DFT results

Calculations on CrMn2Si (Fm-3m, cubic) with r²SCAN yield an ε′(633 nm) of 3.6 and an imaginary dielectric function ε2(633 nm) of 21.

With r²SCAN+rVV10 shifted to the HSE06 gap, we obtain for C15H17FN2O2 (P-1, triclinic) a RI at 589 nm (vibration direction 27° from b) of 1.56, a n (λ = 589 nm, E at 34° to a) of 1.90 and a n(589 nm) at 49° from c of 1.93.

Calculations on VSnSbO6 (P-31c, trigonal) with r²SCAN+U yield a volume of 11.2 Å³ per atom.

With r²SCAN+rVV10 shifted to the HSE06 gap, we obtain for SnF4 (P21/c) a photon energy at which the direct absorption coefficient reaches 1 μm⁻¹ of 6.10 eV, a calculated energy difference ΔE (absorption onset minus band gap) of 0.20 eV, a photon energy at which the direct absorption coefficient reaches 10 μm⁻¹ of 7.39 eV, a linear absorption coefficient (direct transitions, 589 nm) of 0.00 per μm and an ideal solar cell efficiency for a 0.5 μm thick absorber with direct absorption only of 0.0 %.

With r²SCAN, we obtain for Al2CoTi (P4/mmm, tetragonal) an ε′(633 nm) of 2.2 and an imaginary dielectric function ε2(633 nm) of 17.

Calculations on SnVZr (P4/nmm, tetragonal) with r²SCAN yield a (ρλ)_max (worst transport axis) of 51.1 ×10⁻¹⁶ Ω m².

Calculations on Ga3NiCo (Imma, orthorhombic) with r²SCAN yield a ΔEf of -0.28 eV atom⁻¹.

Calculations on Ni3MnSr2Ge4 (P-4m2, tetragonal) with r²SCAN yield a rigidity modulus of 45.1 GPa, an elastic modulus (E) of 115 GPa, a Poisson's ratio (μ) of 0.28, a theoretical density of 6.47 g/cm3, a bulk modulus of 85.7 GPa and an elastic anisotropy index Aᵁ of 0.58.